Relaxed structures from a DFT study of Mn on B's site at the B core of the 30° Shockley partial in BP (F-43m)

They can include metastable forms and reference structures, such as a clean host or a free molecule. Learned potentials proposed many of the starting structures, and made any amorphous part.

The defect in the perfect supercell (B287MnP288, charge -1, net moment 5 μB), relaxed in r2SCAN:
576
Lattice="16.6672 -15.714 0 16.6672 15.714 0 0 0 12.8304" pbc="T T T"
P 16.667 -13.748 0
B 18.517 -13.096 0
P 12.963 -11.126 0.001
P 18.516 -11.132 0.001
B 14.814 -10.473 0
B 20.365 -10.48 0.001
P 9.259 -8.509 0
P 14.813 -8.511 0
P 20.364 -8.515 0.002
B 11.11 -7.855 0
B 16.664 -7.857 0
B 22.213 -7.862 0.003
P 11.11 -5.892 0
P 16.662 -5.893 0
P 22.181 -5.891 0.025
B 7.408 -5.237 0
B 12.961 -5.238 0
B 18.511 -5.239 0.001
B 24.012 -5.244 0.025
P 7.408 -3.273 0
P 12.963 -3.275 0
P 18.517 -3.275 0
P 24.073 -3.273 -0.001
P 29.631 -3.273 0
B 3.704 -2.619 0
B 9.259 -2.619 0
B 14.814 -2.621 0
B 20.368 -2.619 0
B 25.911 -2.557 0.025
P 3.703 -0.656 0
P 9.26 -0.655 0
P 14.816 -0.658 0
P 20.37 -0.655 0
P 31.485 -0.65 0
P 25.911 -0.616 0.025
B 0.001 0.001 0.001
B 5.555 -0.002 0
B 11.112 -0.001 0
B 16.668 -0.002 0
B 22.221 0.002 0
B 27.779 0.011 0.002
P 5.554 1.961 0
P 11.112 1.962 0
P 16.668 1.962 0
P 22.222 1.966 0
P 27.779 1.972 0.002
B 7.406 2.615 0.001
B 12.966 2.613 0
B 18.52 2.618 0
B 24.072 2.627 0.001
B 29.632 2.626 0
P 7.404 4.578 0
P 12.967 4.575 0.002
P 18.52 4.582 0
P 24.073 4.589 0
B 9.259 5.236 0.002
B 14.818 5.234 0
B 20.372 5.239 0
B 25.926 5.242 0
P 9.259 7.2 0
P 14.819 7.199 0
P 20.372 7.203 0
B 11.136 7.806 0.037
B 16.671 7.855 0
B 22.224 7.859 0
P 16.675 9.82 0.002
P 22.225 9.823 0
B 13.019 10.469 0.037
B 18.524 10.475 0
P 18.52 12.44 0
B 14.816 13.096 0.002
P 11.231 9.736 0.189
B 15.74 -13.094 1.604
P 15.739 -11.131 1.604
P 21.295 -11.132 1.604
B 12.036 -10.472 1.604
B 17.589 -10.477 1.605
P 12.036 -8.51 1.604
P 17.588 -8.513 1.605
P 23.147 -8.513 1.604
B 8.333 -7.854 1.603
B 13.887 -7.856 1.604
B 19.437 -7.859 1.606
P 8.334 -5.891 1.603
P 13.886 -5.893 1.604
P 19.424 -5.894 1.613
P 25 -5.895 1.601
B 10.185 -5.237 1.603
B 15.737 -5.239 1.604
B 21.262 -5.24 1.618
P 4.631 -3.273 1.603
P 10.185 -3.274 1.603
P 15.74 -3.276 1.603
P 21.291 -3.274 1.606
P 26.853 -3.273 1.601
B 6.482 -2.619 1.604
B 12.037 -2.62 1.603
B 17.591 -2.62 1.604
B 23.146 -2.617 1.602
B 28.706 -2.618 1.604
P 0.928 -0.654 1.604
P 6.482 -0.656 1.604
P 12.038 -0.656 1.603
P 17.593 -0.656 1.604
P 28.704 -0.653 1.604
P 23.146 -0.649 1.606
B 2.779 0 1.604
B 8.334 -0.002 1.604
B 13.89 -0.004 1.603
B 19.444 0 1.604
B 24.991 0.033 1.618
B 30.557 0.002 1.604
P 2.778 1.964 1.604
P 8.334 1.961 1.604
P 13.892 1.958 1.604
P 19.445 1.964 1.604
P 24.994 1.984 1.613
P 30.555 1.966 1.604
B 4.629 2.618 1.604
B 10.186 2.614 1.605
B 15.743 2.616 1.604
B 21.297 2.621 1.604
B 26.851 2.627 1.606
P 10.188 4.577 1.606
P 15.744 4.58 1.604
P 21.297 4.585 1.603
P 26.852 4.588 1.605
B 6.48 5.236 1.604
B 12.051 5.208 1.621
B 17.596 5.237 1.604
B 23.148 5.243 1.604
P 12.052 7.159 1.622
P 17.596 7.201 1.604
P 23.149 7.206 1.603
B 13.899 7.85 1.609
B 8.333 7.854 1.604
B 19.448 7.857 1.604
P 13.934 9.822 1.622
P 19.45 9.822 1.604
B 15.773 10.473 1.621
B 21.3 10.477 1.603
P 15.747 12.439 1.606
B 17.597 13.096 1.605
B 26.862 -5.245 1.653
P 16.666 -13.75 3.208
B 18.518 -13.095 3.208
P 12.961 -11.13 3.208
P 18.517 -11.131 3.208
B 14.812 -10.476 3.208
B 20.369 -10.477 3.208
P 9.259 -8.509 3.208
P 14.812 -8.512 3.208
P 20.368 -8.512 3.208
B 11.11 -7.855 3.208
B 16.662 -7.858 3.208
B 22.22 -7.858 3.208
P 11.109 -5.892 3.207
P 16.657 -5.894 3.211
P 22.215 -5.893 3.208
B 7.41 -5.236 3.207
B 12.96 -5.238 3.207
B 18.504 -5.24 3.212
B 24.073 -5.242 3.205
P 7.409 -3.273 3.207
P 12.962 -3.275 3.207
P 18.515 -3.275 3.209
P 24.075 -3.275 3.205
P 29.632 -3.274 3.207
B 3.707 -2.618 3.208
B 9.26 -2.619 3.207
B 14.814 -2.622 3.207
B 20.367 -2.618 3.209
B 25.929 -2.616 3.205
P 3.705 -0.654 3.208
P 9.26 -0.656 3.208
P 14.816 -0.66 3.207
P 20.369 -0.654 3.209
P 31.483 -0.655 3.207
P 25.923 -0.648 3.208
B 0 0 3.208
B 5.556 0 3.208
B 11.112 -0.003 3.208
B 16.667 -0.003 3.207
B 22.22 0.003 3.209
B 27.778 0.003 3.208
P 5.556 1.964 3.208
P 11.114 1.959 3.208
P 16.669 1.961 3.207
P 22.221 1.968 3.209
P 27.777 1.967 3.208
B 7.408 2.618 3.208
B 12.97 2.604 3.213
B 18.52 2.618 3.207
B 24.07 2.634 3.212
B 29.629 2.621 3.208
P 7.408 4.582 3.207
P 12.972 4.562 3.215
P 18.521 4.582 3.207
P 24.071 4.593 3.211
B 9.261 5.235 3.208
B 14.821 5.231 3.21
B 20.372 5.239 3.207
B 25.925 5.243 3.208
P 9.261 7.2 3.207
P 14.822 7.197 3.21
P 20.374 7.203 3.207
B 11.115 7.85 3.21
B 16.675 7.854 3.21
B 22.224 7.861 3.207
P 11.11 9.822 3.233
P 16.689 9.82 3.215
P 22.227 9.824 3.206
B 12.971 10.474 3.21
B 18.534 10.476 3.213
P 18.524 12.44 3.209
B 14.818 13.095 3.208
B 15.74 -13.095 4.811
P 15.739 -11.131 4.811
P 21.296 -11.131 4.811
B 12.035 -10.474 4.811
B 17.59 -10.477 4.811
P 12.035 -8.511 4.811
P 17.59 -8.513 4.811
P 23.148 -8.512 4.811
B 8.333 -7.854 4.811
B 13.885 -7.857 4.811
B 19.441 -7.858 4.811
P 8.334 -5.891 4.811
P 13.883 -5.893 4.811
P 19.438 -5.894 4.811
P 25.001 -5.893 4.811
B 10.185 -5.237 4.811
B 15.73 -5.24 4.811
B 21.291 -5.24 4.811
B 26.858 -5.242 4.811
P 4.633 -3.273 4.811
P 10.185 -3.274 4.811
P 15.738 -3.276 4.811
P 21.296 -3.274 4.811
P 26.852 -3.274 4.811
B 6.484 -2.618 4.811
B 12.037 -2.621 4.811
B 17.589 -2.62 4.811
B 23.149 -2.62 4.811
B 28.706 -2.619 4.811
P 0.927 -0.655 4.811
P 6.483 -0.654 4.811
P 12.038 -0.658 4.811
P 17.592 -0.656 4.811
P 23.148 -0.654 4.811
P 28.703 -0.654 4.811
B 2.778 0 4.811
B 8.334 -0.001 4.811
B 13.893 -0.01 4.811
B 19.443 0.001 4.811
B 24.999 0.005 4.811
B 30.556 0 4.811
P 13.895 1.949 4.811
P 2.778 1.964 4.811
P 8.335 1.963 4.811
P 19.444 1.965 4.811
P 24.998 1.971 4.811
P 30.555 1.964 4.811
B 4.629 2.619 4.811
B 10.187 2.616 4.811
B 15.745 2.613 4.811
B 21.295 2.622 4.811
B 26.851 2.623 4.811
P 10.187 4.58 4.811
P 15.747 4.577 4.811
P 21.297 4.586 4.811
P 26.851 4.586 4.811
B 6.481 5.237 4.811
B 12.043 5.228 4.811
B 17.598 5.235 4.811
B 23.146 5.248 4.811
P 12.041 7.195 4.811
P 17.6 7.199 4.811
P 23.148 7.209 4.811
B 8.334 7.855 4.811
B 13.894 7.853 4.811
B 19.451 7.857 4.811
P 13.897 9.82 4.811
P 19.46 9.822 4.811
B 15.752 10.475 4.811
B 21.307 10.477 4.811
P 15.744 12.44 4.811
B 17.596 13.095 4.811
P 16.666 -13.75 6.415
B 18.518 -13.095 6.415
P 12.961 -11.13 6.415
P 18.517 -11.131 6.415
B 14.812 -10.476 6.415
B 20.369 -10.477 6.415
P 9.259 -8.509 6.415
P 14.812 -8.512 6.415
P 20.368 -8.512 6.415
B 11.11 -7.855 6.415
B 16.662 -7.858 6.414
B 22.22 -7.858 6.415
P 11.109 -5.892 6.415
P 16.657 -5.894 6.412
P 22.215 -5.893 6.415
B 7.41 -5.236 6.416
B 12.96 -5.238 6.415
B 18.503 -5.24 6.41
B 24.072 -5.242 6.417
P 7.409 -3.273 6.415
P 12.962 -3.275 6.415
P 18.515 -3.275 6.414
P 24.075 -3.275 6.417
P 29.632 -3.274 6.415
B 3.707 -2.618 6.415
B 9.26 -2.619 6.415
B 14.814 -2.622 6.416
B 20.367 -2.618 6.414
B 25.929 -2.616 6.417
P 3.705 -0.654 6.415
P 9.26 -0.656 6.415
P 14.816 -0.66 6.416
P 20.369 -0.654 6.414
P 31.483 -0.655 6.415
P 25.923 -0.648 6.415
B 0 0 6.415
B 5.556 0 6.415
B 11.112 -0.003 6.415
B 16.667 -0.003 6.416
B 22.22 0.003 6.414
B 27.778 0.003 6.415
P 5.556 1.964 6.415
P 11.114 1.959 6.414
P 16.669 1.961 6.416
P 22.221 1.968 6.414
P 27.777 1.967 6.415
B 7.408 2.618 6.415
B 12.97 2.604 6.409
B 18.52 2.618 6.416
B 24.07 2.634 6.41
B 29.629 2.621 6.415
P 7.408 4.582 6.415
P 12.972 4.562 6.407
P 18.521 4.582 6.416
P 24.071 4.593 6.412
B 9.261 5.235 6.415
B 14.821 5.231 6.412
B 20.372 5.239 6.416
B 25.925 5.243 6.414
P 9.261 7.2 6.415
P 14.822 7.197 6.413
P 20.374 7.203 6.416
B 11.115 7.85 6.412
B 16.675 7.854 6.412
B 22.224 7.861 6.416
P 11.11 9.822 6.39
P 16.689 9.82 6.407
P 22.227 9.824 6.416
B 12.971 10.474 6.412
B 18.534 10.476 6.409
P 18.524 12.44 6.414
B 14.818 13.095 6.415
B 15.74 -13.094 8.018
P 15.739 -11.131 8.018
P 21.295 -11.132 8.018
B 12.036 -10.472 8.018
B 17.589 -10.477 8.018
P 12.036 -8.51 8.018
P 17.588 -8.513 8.018
P 23.147 -8.513 8.019
B 8.333 -7.854 8.019
B 13.887 -7.856 8.019
B 19.437 -7.859 8.017
P 8.334 -5.891 8.02
P 13.886 -5.893 8.019
P 19.424 -5.894 8.009
P 25 -5.895 8.022
B 10.185 -5.237 8.019
B 15.737 -5.239 8.018
B 21.263 -5.241 8.005
B 26.862 -5.245 7.97
P 4.631 -3.273 8.019
P 10.185 -3.274 8.019
P 15.74 -3.276 8.019
P 21.291 -3.274 8.016
P 26.853 -3.273 8.022
B 6.482 -2.619 8.019
B 12.037 -2.62 8.019
B 17.591 -2.62 8.019
B 23.146 -2.617 8.02
B 28.706 -2.618 8.019
P 0.928 -0.654 8.018
P 6.482 -0.656 8.019
P 12.038 -0.656 8.019
P 17.593 -0.656 8.019
P 28.704 -0.653 8.019
P 23.146 -0.649 8.016
B 2.779 0 8.018
B 8.334 -0.002 8.018
B 13.89 -0.004 8.019
B 19.444 0 8.019
B 24.991 0.033 8.005
B 30.556 0.002 8.018
P 2.778 1.964 8.018
P 8.334 1.961 8.018
P 13.892 1.958 8.018
P 19.445 1.964 8.019
P 24.994 1.984 8.009
P 30.555 1.966 8.018
B 4.629 2.618 8.018
B 10.186 2.614 8.018
B 15.743 2.616 8.019
B 21.297 2.621 8.019
B 26.851 2.627 8.017
P 10.188 4.577 8.017
P 15.744 4.58 8.019
P 21.297 4.585 8.019
P 26.852 4.588 8.018
B 6.48 5.236 8.018
B 12.051 5.208 8.001
B 17.596 5.237 8.019
B 23.148 5.243 8.018
P 12.052 7.159 8.001
P 17.596 7.201 8.019
P 23.149 7.206 8.019
B 13.898 7.85 8.014
B 8.333 7.854 8.019
B 19.448 7.857 8.019
P 13.934 9.822 8.001
P 19.45 9.822 8.018
B 15.773 10.473 8.001
B 21.3 10.477 8.019
P 15.747 12.439 8.016
B 17.597 13.096 8.018
P 11.231 9.736 9.434
P 16.667 -13.748 9.622
B 18.517 -13.096 9.622
P 12.963 -11.126 9.622
P 18.516 -11.132 9.622
B 14.814 -10.473 9.622
B 20.365 -10.48 9.622
P 9.259 -8.509 9.623
P 14.813 -8.511 9.622
P 20.364 -8.515 9.621
B 11.11 -7.855 9.623
B 16.664 -7.857 9.622
B 22.213 -7.862 9.62
P 11.11 -5.892 9.623
P 16.662 -5.893 9.622
P 22.181 -5.891 9.598
B 7.408 -5.237 9.623
B 12.961 -5.238 9.623
B 18.511 -5.239 9.621
B 24.012 -5.244 9.598
P 7.408 -3.273 9.623
P 12.963 -3.275 9.623
P 18.517 -3.275 9.622
P 24.073 -3.273 9.623
P 29.631 -3.273 9.622
B 3.704 -2.619 9.623
B 9.259 -2.619 9.623
B 14.814 -2.621 9.623
B 20.368 -2.619 9.622
B 25.911 -2.558 9.598
P 3.703 -0.656 9.623
P 9.26 -0.655 9.623
P 14.816 -0.658 9.623
P 20.37 -0.655 9.622
P 31.485 -0.65 9.623
P 25.911 -0.616 9.597
B 0.001 0.001 9.621
B 5.555 -0.002 9.622
B 11.112 -0.001 9.623
B 16.668 -0.002 9.623
B 22.221 0.002 9.622
B 27.779 0.011 9.62
P 5.554 1.961 9.623
P 11.112 1.962 9.623
P 16.668 1.962 9.623
P 22.222 1.966 9.622
P 27.779 1.972 9.621
B 7.406 2.615 9.621
B 12.966 2.613 9.623
B 18.52 2.618 9.623
B 24.072 2.627 9.621
B 29.632 2.626 9.622
P 7.404 4.578 9.623
P 12.967 4.575 9.62
P 18.52 4.582 9.623
P 24.073 4.589 9.623
B 9.258 5.236 9.62
B 14.818 5.234 9.622
B 20.372 5.239 9.623
B 25.926 5.242 9.623
P 9.259 7.2 9.622
P 14.819 7.199 9.622
P 20.372 7.203 9.623
B 11.136 7.806 9.586
B 16.671 7.855 9.622
B 22.224 7.859 9.623
P 16.675 9.82 9.62
P 22.225 9.823 9.623
B 13.018 10.469 9.586
B 18.524 10.475 9.623
P 18.52 12.44 9.623
B 14.816 13.096 9.62
B 15.747 -13.083 11.226
P 15.744 -11.124 11.226
P 21.284 -11.148 11.226
B 12.036 -10.473 11.226
B 17.593 -10.473 11.226
P 23.123 -8.553 11.226
P 12.036 -8.51 11.226
P 17.591 -8.51 11.226
B 8.333 -7.855 11.226
B 13.887 -7.856 11.226
B 19.441 -7.857 11.226
P 24.764 -5.977 11.226
P 8.334 -5.891 11.226
P 13.887 -5.893 11.226
P 19.437 -5.892 11.226
B 10.185 -5.237 11.226
B 15.737 -5.239 11.226
B 21.285 -5.238 11.226
Mn 26.844 -5.232 11.227
P 4.63 -3.273 11.226
P 10.185 -3.274 11.226
P 15.74 -3.275 11.226
P 21.294 -3.274 11.226
P 26.852 -3.022 11.227
B 6.482 -2.619 11.226
B 12.037 -2.62 11.226
B 17.591 -2.62 11.226
B 23.146 -2.617 11.226
B 28.735 -2.559 11.226
P 0.924 -0.657 11.226
P 6.482 -0.655 11.226
P 12.038 -0.656 11.226
P 17.593 -0.656 11.226
P 23.148 -0.652 11.226
P 28.734 -0.617 11.226
B 2.774 -0.004 11.226
B 8.334 0 11.226
B 13.89 -0.004 11.226
B 19.445 0 11.226
B 24.997 0.012 11.226
B 30.573 0.031 11.226
P 2.773 1.958 11.226
P 8.334 1.963 11.226
P 13.891 1.959 11.226
P 19.445 1.964 11.226
P 24.997 1.972 11.226
P 30.567 1.982 11.226
B 4.62 2.608 11.226
B 10.186 2.619 11.226
B 15.743 2.616 11.226
B 21.297 2.621 11.226
B 26.852 2.624 11.226
P 10.186 4.584 11.226
P 15.743 4.581 11.226
P 21.297 4.585 11.226
P 26.852 4.587 11.226
B 6.458 5.21 11.226
B 12.042 5.234 11.226
B 17.595 5.237 11.226
B 23.148 5.243 11.226
P 12.041 7.197 11.226
P 17.596 7.202 11.226
P 23.149 7.205 11.226
B 8.287 7.807 11.226
B 13.893 7.853 11.226
B 19.447 7.857 11.226
P 13.894 9.819 11.226
P 19.449 9.822 11.226
B 15.745 10.472 11.226
B 21.299 10.477 11.226
P 15.739 12.438 11.226
B 17.591 13.093 11.226
